Calculations on a neutral vacant selenium site (next to 3 Cd and 1 Mg) in ordered Mg0.5Cd0.5S0.5Se0.5 [Pm] (relative to the pure elements, supercell of 32 atoms) with vdW-DF-cx (remark: doubtful: it includes the strain energy of another functional's geometry) yield a formation enthalpy of 2.82 eV.

With AM05, we obtain for a neutral vacant silver site in AgZn4 [I4/mmm] (supercell size: 25 atoms, chemical potential limit: Ag-rich) (remark: doubtful: it includes the strain energy of another functional's geometry) a formation enthalpy of 1.43 eV.

With DFT-r2SCAN, we obtain for a neutral vacant tellurium site (site 1 of 4) in ordered ZnSe0.5Te0.5 [R3m] (relative to the pure elements, supercell of 48 atoms) a formation enthalpy of 3.40 eV.

Calculations on a neutral vacant aluminum site in MgHfAl2 [P4/mmm] (relative to the pure elements, supercell of 32 atoms) with mBEEF (remark: doubtful: it includes the strain energy of another functional's geometry) yield a formation enthalpy of 1.90 eV.

With PET-OMat-S+D3(BJ) (machine-learned potential), we obtain for a neutral Ti-on-Mg antisite in Mg2TiIn3S8 [R-3m] (28-atom cell, from the pure elements) a formation enthalpy of 0.92 eV.

With DFT-HSE06, we obtain for a neutral vacant arsenic site in SrAs [Immm] (supercell size: 32 atoms, chemical potential limit: Sr-rich) (remark: doubtful: it includes the strain energy of another functional's geometry) a formation enthalpy of -0.24 eV.

Calculations on a neutral interstitial xenon atom in RbBeI3 [C2/m] (relative to the pure elements, supercell of 30 atoms) with DFT-r2SCAN yield a formation enthalpy of 1.00 eV.

With DFT-PBEsol, we obtain for a neutral vacant palladium site (site 3 of 4) in PtPd9Au2 [P4/mmm] (relative to the pure elements, supercell of 24 atoms) a formation enthalpy of 1.23 eV.

With DFT-r2SCAN, we obtain for a neutral In vacancy in InGa3S4 [R3m] (32-atom cell, from the pure elements) (remark: doubtful: it includes the strain energy of another functional's geometry) a formation enthalpy of 3.48 eV.

Calculations on a neutral tin-on-hafnium antisite defect (site 3 of 3) in Hf3SnSSe7 [P3m1] (relative to the pure elements, supercell of 36 atoms) with r2SCAN+D3(BJ) yield a formation enthalpy of 3.84 eV.

With DFT-r2SCAN, we obtain for a neutral In vacancy in Hf2Pt2InSb [Fdd2] (24-atom cell, from the pure elements) a formation enthalpy of 3.95 eV.

With DFT (LDA), we obtain for a neutral Y vacancy in Mg3YZn3 [P63/m] (28-atom cell, from the pure elements) a formation enthalpy of 2.23 eV.

Calculations on a neutral vacant hafnium site in HfZrC [P3m1] (relative to the pure elements, supercell of 27 atoms) with DFT-HSE06 (remark: doubtful: it includes the strain energy of another functional's geometry) yield a formation enthalpy of 4.98 eV.

Calculations on a neutral vacant lanthanum site in BaLaAl2O6 [Fm-3m] (relative to the pure elements, supercell of 40 atoms) with MS-B86bl (remark: doubtful: it includes the strain energy of another functional's geometry) yield a formation enthalpy of 12.23 eV.

With DFT (LDA), we obtain for a neutral vacant sulfur site (site 1 of 4) in TiSn3S4Se4 [Pm] (relative to the pure elements, supercell of 24 atoms) (remark: doubtful: it includes the strain energy of another functional's geometry) a formation enthalpy of 1.66 eV.

Calculations on a neutral vacant titanium site in TiSi4C5 [I-4] (relative to the pure elements, supercell of 40 atoms) with DFT-HSE06 yield a formation enthalpy of 7.40 eV.

Calculations on a neutral In vacancy in Cu2InAlO4 [C2/m] (32-atom cell, from the pure elements) with r2SCAN+rVV10 (remark: doubtful: it includes the strain energy of another functional's geometry) yield a formation enthalpy of 5.29 eV.

With DFT (LDA), we obtain for a neutral vacant nitrogen site (site 2 of 2) in Y3Zr2N4 [P-3m1] (relative to the pure elements, supercell of 36 atoms) (remark: doubtful: it includes the strain energy of another functional's geometry) a formation enthalpy of 4.26 eV.

With DFT-HSE06, we obtain for a neutral vacant copper site (10-fold site) in CaCu6Sb4 [P3] (relative to the pure elements, supercell of 33 atoms) (remark: doubtful: it includes the strain energy of another functional's geometry) a formation enthalpy of 0.34 eV.

Calculations on a neutral vacant zinc site (site 5 of 5) in ordered Cd0.125Zn0.875Se0.25Te0.75 [Pmm2] (relative to the pure elements, supercell of 32 atoms) with vdW-DF-C09 (remark: doubtful: it includes the strain energy of another functional's geometry) yield a formation enthalpy of 2.08 eV.

Calculations on a neutral native yttrium interstitial in Y3Zn2Si4 [C2/m] (relative to the pure elements, supercell of 27 atoms) with SevenNet-l3i5 (machine-learned potential) yield a formation enthalpy of 2.18 eV.

With DFT-r2SCAN, we obtain for a neutral vacant antimony site (8-fold site) in Hf2SnSb3 [P-4m2] (relative to the pure elements, supercell of 24 atoms) a formation enthalpy of 0.57 eV.

Calculations on a neutral Pd-on-W antisite in MgWPd6 [P4/mmm] (32-atom cell, from the pure elements) with r2SCAN-L (remark: doubtful: it includes the strain energy of another functional's geometry) yield a formation enthalpy of -0.26 eV.

With r2SCAN+D3(BJ), we obtain for a neutral Hf-on-Ti antisite in Hf2TiTe6 [R-3] (36-atom cell, from the pure elements) a formation enthalpy of -0.53 eV.